| Crystal | Theory | Remark | E$_{b}$ of the adatom relative to the free atom (negative = bound) [eV] |
|---|---|---|---|
| isolated O adatom on Au(100) | r²SCAN+rVV10 | not checked against measurements | -2.841 |